optB86b-vdW gives HfZrNb2Si4 (Pmmm) (remark: doubtful: it includes the strain energy of another functional's geometry) a formation enthalpy of -0.40 eV per atom.
LAK predicts that PbGeO2 (P4/nmm) (remark: doubtful: it includes the strain energy of another functional's geometry) has a formation enthalpy of -1.23 eV per atom.
DFT (PBEsol) gives ordered In0.5Al0.5N (P3m1) (remark: doubtful: it includes the strain energy of another functional's geometry) a formation enthalpy of -0.65 eV per atom.
PET-OMat-S (machine-learned potential) gives Al2AsBi (R3m) a formation enthalpy of -0.12 eV per atom.
DFT (r2SCAN) gives W2TiVO8 (Immm) (remark: not the ground state; doubtful: it includes the strain energy of another functional's geometry) a formation enthalpy of -2.57 eV per atom.
DFT (PBE) gives AgLi3Se2 (Cmme) (remark: doubtful: it includes the strain energy of another functional's geometry) a formation enthalpy of -0.72 eV per atom.
DFT (PBEsol) predicts that LaLuScAlO6 (R3) has a formation enthalpy of -3.34 eV per atom.
PET-MAD-S 1.6+D3(BJ) (machine-learned potential) predicts that Ca2Mg4PBi3 (Cm) has a formation enthalpy of -0.78 eV per atom.
r2SCAN+rVV10 gives antiperovskite Ca3SnO a formation enthalpy of -1.84 eV per atom.
PBE+U gives EuGdBr5 (C2/c) a formation enthalpy of -2.28 eV per atom.
DFT (PBEsol) gives PtAg4 (Immm) a formation enthalpy of 0.01 eV per atom.
PET-MAD-S 1.6 (machine-learned potential) gives ordered Sn0.25Si0.25Ge0.5 (P3m1) a formation enthalpy of 0.08 eV per atom.
DFT (PBEsol) predicts that Sc2InGa3N6 (Pm) has a formation enthalpy of -0.71 eV per atom.
PET-OMat-S (machine-learned potential) predicts that TaNbW2 (C2/m) has a formation enthalpy of -0.04 eV per atom.
DFT-LDA gives Ba2BiSbS6 (Fm-3m) a formation enthalpy of -0.98 eV per atom.
optB88-vdW predicts that TiZr2O6 (C222) has a formation enthalpy of -3.33 eV per atom.
PBE+D3(BJ) gives Re3MoS4Se4 (Pm) a formation enthalpy of -0.45 eV per atom.
DFT (PBE) gives GaPb (R-3m) a formation enthalpy of 0.10 eV per atom.
rVV10 gives RhCo (P-6m2) a formation enthalpy of 0.06 eV per atom.
optB88-vdW gives Ru2RhPt (P3m1) (remark: doubtful: it includes the strain energy of another functional's geometry) a formation enthalpy of 0.05 eV per atom.
DFT (PBEsol) gives AlAgSTe (Pmm2) a formation enthalpy of -0.31 eV per atom.
DFT (PBEsol) predicts that ordered Si0.5Ge0.125Sn0.375 (Cm) has a formation enthalpy of 0.13 eV per atom.
PBE+U predicts that Eu2RhSi3 (P6/mmm) has a formation enthalpy of -0.62 eV per atom.
DFT-LDA gives an atomically thin sheet of PdTaNbTe6 (remark: doubtful) a formation enthalpy of -0.33 eV per atom.